First-principles data

* triclinic BiTe2Br4 (P-1, No. 2): r2SCAN+rVV10 ΔE_hull 18 meV per atom, atomisation energy per atom 2.45 eV/atom, ρ_calc 5.29 g/cm^3, formation energy E_f calculated with spin–orbit coupling (SOC) -0.477 eV/atom
* rhombohedral Mg3TeO6 (R-3, No. 148), missing Te atom (v_Te), 3b site (0, 0, 0.5), under growth conditions most favorable to the defect: r2SCAN with HSE06 band edges formation energy at the VBM for charge state -4 22.41 eV, formation energy at the VBM for charge state -5 27.16 eV, formation energy at the VBM for charge state -6 32.30 eV